Calculated properties

According to PET-MAD-S 1.6 (machine-learned potential), GaInAs₂ in R3m, No. 160 (on the lattice of InGaP2) has a lowest optical phonon at the zone centre (negative if imaginary) of 39.80 cm⁻¹.
According to GGA-PBEsol, TiHfS₄ in P4̄m2, No. 115 has a calculated band gap of 0.20 eV.
According to WC, a 2D form of VOBr (on the lattice of TiOBr) has a density of states within about 0.2 eV of the Fermi level of 0.879 states/eV per atom, a spin polarisation near the Fermi level of 99.81 % and a largest spin moment on one atom of 1.800 μB.
According to GGA-PBEsol, Ta₃LaPb₃O₁₂ in R3m, No. 160 (+2% uniaxial strain along [0001], other dimensions held) has an electron effective mass of 0.76 m_e.
According to GGA-PBEsol, SnMn in P4/mmm, No. 123 has a magnetic moment of 1.68 μB/atom.
According to GGA-PBE, RuCu3Al8 in C222 (-1% biaxial strain in the (010) plane) has a density of states within about 0.4 eV of the Fermi level of 0.388 states/eV per atom.
According to GGA-PBE, SnGe in Imm2, No. 44 (+2% biaxial strain in the (010) plane, other dimensions held) (remark: doubtful) has a density of states within about 0.2 eV of the Fermi level of 0.156 states/eV per atom.
According to r2SCAN0, Cs₂TeSe₂ in Cmc2₁, No. 36 has a calculated smallest direct gap of 2.413 eV.